Calculated properties

Task: estimate the LDA on r2SCAN+rVV10 geometries result for P_Hf at the 180° domain wall on (010) in polar orthorhombic Hf0.5Zr0.5O2 (space group Pca2_1) (with the tetragonal pattern reversed and the polar layers in register, which is locally Pbca, cations ordered in planes that alternate along c, charge +1, defect at (0, 0, 0) of the non-polar parent's cell, one defect per 53 Å² of wall) (remark: not checked against measurements; the defect partly reverses its neighbours; uncorrected for its images' field, which can attract the wall).
Answer: E_bind (defect–wall, positive when attractive) -0.037 eV and magnitude of ΔE between the domains on either side of the wall 0.000 eV

Task: estimate the HSE06 on r2SCAN+rVV10 geometries result for Y in place of Ga at the 180° domain wall on (11-20) in wurtzite GaN (the armchair inversion boundary, charge 0, one defect per 114 Å² of wall) (remark: not checked against measurements).
Answer: E_bind (defect–wall, positive when attractive) 0.108 eV and magnitude of ΔE between the domains on either side of the wall 0.000 eV

Task: estimate the r2SCAN+rVV10 result for N in place of O at the 180° domain wall on (21-30) in wurtzite ZnO (an IDB* with a kink every 2½ cells, whose step moves those kinks, charge -1, one defect per 89 Å² of wall) (remark: not checked against measurements; uncorrected for its images' field, which can attract the wall).
Answer: E_bind (defect–wall, positive when attractive) 0.034 eV and magnitude of ΔE between the domains on either side of the wall 0.000 eV

Q: What does r2SCAN on r2SCAN+rVV10 geometries give for Mg replacing Ti at the 180° (100) DW in tetragonal-phase BaTiO3 (with a and b clamped to SrTiO3, charge -2, defect at (0.5, 0.5, 0.5) of the non-polar parent's cell, one defect per 65 Å² of wall) (remark: not checked against measurements; the defect partly reverses its neighbours; uncorrected for its images' field, which can attract the wall)?
A: The E_bind (defect–wall, positive when attractive) is 0.033 eV and the magnitude of ΔE between the domains on either side of the wall is 0.000 eV.